Q: What does r²SCAN give for AlRu9 (P-6m2, no. 187) (-1.5% (11-20) biaxial strain, out-of-plane dimension fixed)?
A: The mean distance to the nearest neighbour is 2.593 Å, the shortest distance from Al to its first shell of neighbours is 2.567 Å and the longest distance from Al to its first shell of neighbours is 2.724 Å.

Task: estimate the r²SCAN result for BaLi4As2 (R-3m) (on the lattice of BaLi4Sb2).
Answer: computed smallest direct gap 1.398 eV

Q: What does GGA-PBEsol give for ilmenite zinc metastannate (-3% uniaxial deformation along [0001])?
A: The hole mass (harmonic mean over directions) is 2.773 m_e, the energy relative to the unstrained cell is 5.669 meV/atom and the uniaxial stress, positive in tension is -5.060 GPa.

Task: estimate the GGA-PBEsol result for ZrBa2GeO6 (P4/mmm, no. 123) (P4/mmm-type order, 33% pairs of dissimilar atoms).
Answer: energy relative to the Fm-3m order 52.49 meV/atom

Task: estimate the PBEsol+DMFT result for Ta6VFe (Cmmm).
Answer: computed band gap 0.00 eV

Q: What does GGA-PBEsol give for CrZr4N5 (R-3m, no. 166) (+1.2% uniaxial deformation along [0001])?
A: The mean transverse strain is -0.325 %.

Q: What does HSEsol give for Pd2BaAs2 (C2/m, no. 12) (at a pressure of 3 GPa) (remark: doubtful: it includes the strain energy of another functional's geometry)?
A: The enthalpy relative to the I4/mmm structure is -36.64 meV/atom.

Task: estimate the GGA-PBEsol result for GaCuPd4 (C2/m, no. 12).
Answer: density of states within about 0.2 eV of the Fermi level 0.387 states/eV per atom

Task: estimate the PET-OMAD-S (machine-learned potential) result for Zn8S6TeSe (Pm).
Answer: volume 20.6 Å³/atom

Task: estimate the rev-vdW-DF2 result for Hf3ZrS8 (R-3m).
Answer: density 5.392 g/cm³, mean distance to the nearest neighbour 2.545 Å, lattice constant a 7.256 Å, lattice constant c 17.90 Å and mean distance from the Zr site to its 6 nearest neighbours 2.564 Å

Q: What does GGA-PBEsol give for CeNiSi (P63/mmc) (on the lattice of CeNiGe)?
A: The mean distance to the nearest neighbour is 2.610 Å and the mean distance from the Si site to its 3 nearest neighbours is 2.398 Å.

Task: estimate the GGA-PBEsol result for Nb2VNi (Ama2).
Answer: density of states within about 0.2 eV of the Fermi level 1.345 states/eV per atom